Computed values

boron (R32, no. 155), nonmagnetic calculation by r2SCAN → ΔHf 0.53 eV atom⁻¹; vs experiment: B (amorphous): formation enthalpy 0.9 kcal/mol (298 K)
K2 Po4 Rb2 Zr1 (C2/c, no. 15) by r2SCAN → ΔHf -1.05 eV atom⁻¹
O1 Zn3 (Cmcm, no. 63) by r2SCAN → ΔHf -0.43 eV atom⁻¹
Cu4 O4 Ta1 (P1, no. 1) by r2SCAN → ΔHf -1.40 eV atom⁻¹
Ga5Ge3 (P-1) by r2SCAN → ΔHf 0.05 eV atom⁻¹
Cr4 Pd1 (I4/m, no. 87) by optB86b-vdW → ΔHf 0.15 eV atom⁻¹
Ge1 N4 Si2 (P-3m1, no. 164) by r2SCAN → ΔHf -0.79 eV atom⁻¹
C1 Cr6 (P2_1/m, no. 11) by r2SCAN → ΔHf 0.06 eV atom⁻¹
O16 Sn1 Tl3 V4 (Pmm2, no. 25) by r2SCAN → ΔHf -1.82 eV atom⁻¹
Ca1 O6 Ru2 (Pnma, no. 62) by r2SCAN → ΔHf -1.66 eV atom⁻¹
K4Pt5I6Cl12 (P-1) by r2SCAN → ΔHf -0.99 eV atom⁻¹
Fe2 K1 Sb2 (Cmmm, no. 65) by r2SCAN → ΔHf -0.15 eV atom⁻¹
Pt3 Ru2 V5 (P4/mmm, no. 123) by r2SCAN → ΔHf -0.25 eV atom⁻¹
Al1 Ca1 O4 Sb1 (P2_1/c, no. 14) by r2SCAN → ΔHf -2.59 eV atom⁻¹
As4 Hg1 In2 Sn1 (I-42m, no. 121) by r2SCAN+rVV10 → ΔHf -0.20 eV atom⁻¹
Al1 B1 Ga1 N3 (P1, no. 1) by r2SCAN → ΔHf -1.17 eV atom⁻¹
Bi2 Cu1 O6 (P2_1/c, no. 14) by r2SCAN → ΔHf -0.83 eV atom⁻¹
Li1 Na1 O2 (Cmme, no. 67) by r2SCAN → ΔHf -1.27 eV atom⁻¹
Co2 O6 Te1 (P-31m, no. 162) by r2SCAN+rVV10 → ΔHf -1.19 eV atom⁻¹
Ag1 Hg2 Pu5 (I4/mcm, no. 140) by r2SCAN → ΔHf -0.19 eV atom⁻¹
Al2 Fe3 (I4, no. 79) by PBEsol → ΔHf -0.21 eV atom⁻¹
Ra2SiO4 (P213) by r2SCAN → ΔHf -3.06 eV atom⁻¹
O4 Si1 Sn1 (Pbcn, no. 60) by r2SCAN → ΔHf -2.39 eV atom⁻¹
C1 Ca1 F1 Sc1 (P6_3mc, no. 186) by r2SCAN → ΔHf -1.79 eV atom⁻¹
Cu12 Ge1 S16 V4 (R3m, no. 160) by r2SCAN → ΔHf -0.61 eV atom⁻¹
Mo1 Na1 O6 Re2 (P-1, no. 2) by r2SCAN → ΔHf -1.77 eV atom⁻¹
B2 Mn2 Th1 (I4/mmm, no. 139) by r2SCAN → ΔHf -0.30 eV atom⁻¹
AuInSe2 (P42/m) by r2SCAN → ΔHf -0.44 eV atom⁻¹
Ni2MnTe2 (P-3m1) by r2SCAN → ΔHf -0.10 eV atom⁻¹
Cu2 Hg2 Se5 Sn1 (Cc, no. 9) by r2SCAN+rVV10 → ΔHf -0.29 eV atom⁻¹
O1 S1 Zn2 (P2_1, no. 4) by r2SCAN+rVV10 → ΔHf -1.28 eV atom⁻¹
Ag1 Au1 Ru2 Se5 (Cm, no. 8) by r2SCAN+rVV10 → ΔHf -0.18 eV atom⁻¹